Relaxed structures from a DFT study of the reaction C(CH3)3* → H* + CH2C(CH3)2(g) (β-hydride elimination; the group's β H atom goes to the As atom that bore the alkyl) at the two atoms of one dimer (As-C(CH3)3 and bare As) on otherwise clean GaAs(001)-β2(2×4)

They can include metastable forms and reference structures, such as a clean host or a free molecule. Learned potentials proposed many of the starting structures, and made any amorphous part.

A slab (As56C4Ga44H33, net moment 1 μB), relaxed in r2SCAN+rVV10 with the first 56 atoms held:
137
Lattice="15.9741 0 0 0 15.9741 0 0 0 27.5" pbc="T T F"
H 0.833 0 6
H 3.16 0 6
H 7.154 0 6
H 8.82 0 6
H 11.147 0 6
H 15.141 0 6
H 3.16 3.994 6
H 4.827 3.994 6
H 7.154 3.994 6
H 11.147 3.994 6
H 12.814 3.994 6
H 15.141 3.994 6
H 0.833 7.987 6
H 3.16 7.987 6
H 7.154 7.987 6
H 8.82 7.987 6
H 11.147 7.987 6
H 15.141 7.987 6
H 3.16 11.981 6
H 4.827 11.981 6
H 7.154 11.981 6
H 11.147 11.981 6
H 12.814 11.981 6
H 15.141 11.981 6
As 1.997 0 6.994
As 5.99 0 6.994
As 9.984 0 6.994
As 13.977 0 6.994
As 1.997 3.994 6.994
As 5.99 3.994 6.994
As 9.984 3.994 6.994
As 13.977 3.994 6.994
As 1.997 7.987 6.994
As 5.99 7.987 6.994
As 9.984 7.987 6.994
As 13.977 7.987 6.994
As 1.997 11.981 6.994
As 5.99 11.981 6.994
As 9.984 11.981 6.994
As 13.977 11.981 6.994
Ga 1.997 1.997 8.406
Ga 5.99 1.997 8.406
Ga 9.984 1.997 8.406
Ga 13.977 1.997 8.406
Ga 1.997 5.99 8.406
Ga 5.99 5.99 8.406
Ga 9.984 5.99 8.406
Ga 13.977 5.99 8.406
Ga 1.997 9.984 8.406
Ga 5.99 9.984 8.406
Ga 9.984 9.984 8.406
Ga 13.977 9.984 8.406
Ga 1.997 13.977 8.406
Ga 5.99 13.977 8.406
Ga 9.984 13.977 8.406
Ga 13.977 13.977 8.406
As 4.014 2.009 9.81
As 11.974 1.962 9.758
As 0.047 2.074 9.757
As 8.003 2.088 9.809
As 8.005 5.905 9.81
As 4.016 5.979 9.813
As 4.014 9.996 9.808
As 8.004 10.044 9.813
As 11.974 9.951 9.755
As 0.046 10.067 9.756
As 8.002 13.895 9.806
As 4.014 13.972 9.81
As 12.047 5.99 9.913
As 15.956 5.952 9.896
As 15.956 13.941 9.897
As 12.049 13.979 9.901
Ga 8.058 0.005 11.066
Ga 8.084 7.964 11.099
Ga 4.078 0.004 11.16
Ga 12.334 0.073 11.226
Ga 15.782 0.106 11.162
Ga 4.078 7.989 11.154
Ga 12.294 8.074 11.244
Ga 15.767 8.095 11.152
Ga 12.165 3.874 11.29
Ga 15.903 3.919 11.344
Ga 4.102 3.992 11.291
Ga 12.208 11.877 11.259
Ga 15.913 11.911 11.347
Ga 4.096 11.984 11.282
Ga 8.052 11.97 11.339
Ga 8.078 4.006 11.372
As 1.938 8.014 12.433
As 10.15 15.962 12.413
As 1.95 0.017 12.453
As 6.09 0.005 12.466
As 10.151 7.947 12.458
As 6.089 7.989 12.471
As 14.076 0.734 12.817
As 14.029 3.271 12.81
As 2.079 3.983 12.751
As 6.068 3.985 12.85
As 10.089 3.985 12.784
As 14.069 8.723 12.811
As 14.033 11.26 12.811
As 2.087 11.987 12.76
As 6.058 11.987 12.835
As 10.093 11.98 12.758
Ga 9.494 1.843 13.791
Ga 2.682 1.854 13.824
Ga 2.604 6.141 13.779
Ga 2.663 9.847 13.814
Ga 9.506 9.843 13.777
Ga 2.673 14.135 13.803
Ga 9.472 14.115 13.79
Ga 6.089 1.787 14.116
Ga 10.148 6.128 14.127
Ga 5.962 6.177 14.081
Ga 6.043 9.797 14.092
Ga 6.076 14.181 14.098
As 8.048 6.874 15.297
As 8.052 1.23 15.601
As 4.137 1.251 15.615
As 4.044 6.728 15.586
As 4.108 9.236 15.61
As 8.024 9.334 15.588
As 4.128 14.717 15.601
As 8.033 14.699 15.599
H 8.864 4.262 16.434
H 7.102 4.353 16.626
C 8.059 4.667 17.054
C 8.151 6.183 17.187
H 10.331 6.216 17.195
H 6.032 6.427 17.626
C 9.492 6.6 17.778
H 9.582 7.687 17.839
H 8.144 4.204 18.043
C 7.002 6.732 18.02
H 7.026 7.823 18.073
H 9.573 6.2 18.794
H 7.087 6.347 19.041

A slab (As56Ga44H25, net moment 1 μB), relaxed in r2SCAN+rVV10 with the first 56 atoms held:
125
Lattice="15.9741 0 0 0 15.9741 0 0 0 27.5" pbc="T T F"
H 0.833 0 6
H 3.16 0 6
H 7.154 0 6
H 8.82 0 6
H 11.147 0 6
H 15.141 0 6
H 3.16 3.994 6
H 4.827 3.994 6
H 7.154 3.994 6
H 11.147 3.994 6
H 12.814 3.994 6
H 15.141 3.994 6
H 0.833 7.987 6
H 3.16 7.987 6
H 7.154 7.987 6
H 8.82 7.987 6
H 11.147 7.987 6
H 15.141 7.987 6
H 3.16 11.981 6
H 4.827 11.981 6
H 7.154 11.981 6
H 11.147 11.981 6
H 12.814 11.981 6
H 15.141 11.981 6
As 1.997 0 6.994
As 5.99 0 6.994
As 9.984 0 6.994
As 13.977 0 6.994
As 1.997 3.994 6.994
As 5.99 3.994 6.994
As 9.984 3.994 6.994
As 13.977 3.994 6.994
As 1.997 7.987 6.994
As 5.99 7.987 6.994
As 9.984 7.987 6.994
As 13.977 7.987 6.994
As 1.997 11.981 6.994
As 5.99 11.981 6.994
As 9.984 11.981 6.994
As 13.977 11.981 6.994
Ga 1.997 1.997 8.406
Ga 5.99 1.997 8.406
Ga 9.984 1.997 8.406
Ga 13.977 1.997 8.406
Ga 1.997 5.99 8.406
Ga 5.99 5.99 8.406
Ga 9.984 5.99 8.406
Ga 13.977 5.99 8.406
Ga 1.997 9.984 8.406
Ga 5.99 9.984 8.406
Ga 9.984 9.984 8.406
Ga 13.977 9.984 8.406
Ga 1.997 13.977 8.406
Ga 5.99 13.977 8.406
Ga 9.984 13.977 8.406
Ga 13.977 13.977 8.406
As 11.976 1.953 9.749
As 4.007 1.998 9.794
As 0.047 2.078 9.757
As 8.003 2.074 9.796
As 8.007 5.923 9.817
As 4.022 5.997 9.823
As 11.965 9.93 9.774
As 4.021 9.977 9.82
As 0.047 10.066 9.759
As 8.007 10.051 9.813
As 8.002 13.901 9.798
As 4.008 13.976 9.797
As 12.039 6.005 9.921
As 15.955 5.952 9.898
As 15.956 13.938 9.896
As 12.051 13.983 9.894
Ga 8.054 0 11.07
Ga 8.067 7.988 11.12
Ga 4.071 0.001 11.153
Ga 12.335 0.073 11.229
Ga 15.785 0.105 11.157
Ga 12.215 3.878 11.241
Ga 4.133 7.988 11.213
Ga 15.782 8.094 11.159
Ga 12.216 11.883 11.24
Ga 4.083 3.981 11.257
Ga 8.043 3.987 11.334
Ga 12.279 8.063 11.303
Ga 4.078 11.99 11.256
Ga 8.044 11.984 11.331
Ga 15.919 3.921 11.35
Ga 15.919 11.91 11.352
As 1.948 0.013 12.448
As 10.149 -0.001 12.411
As 1.958 8.002 12.445
As 6.083 0.003 12.457
As 6.146 7.992 12.577
As 10.092 7.986 12.582
As 10.115 3.929 12.707
As 10.109 12.006 12.709
As 14.079 0.735 12.814
As 14.032 3.273 12.804
As 2.089 3.989 12.755
As 6.03 3.963 12.796
As 14.083 8.731 12.827
As 14.029 11.268 12.808
As 2.089 11.977 12.76
As 6.028 12.014 12.79
Ga 9.468 1.836 13.8
Ga 2.681 1.853 13.817
Ga 9.474 5.985 13.828
Ga 2.666 6.141 13.797
Ga 2.682 9.839 13.822
Ga 2.671 14.129 13.798
Ga 9.474 14.115 13.778
Ga 9.437 9.961 13.856
Ga 6.072 1.793 14.09
Ga 6.063 6.097 14.121
Ga 6.071 9.886 14.133
Ga 6.069 14.179 14.083
As 8.022 1.242 15.598
As 4.134 1.25 15.605
As 4.116 6.725 15.598
As 4.128 9.232 15.616
As 4.127 14.717 15.592
As 8.027 14.697 15.584
As 8.006 6.102 15.681
As 7.977 10 15.697
H 7.982 4.578 15.803
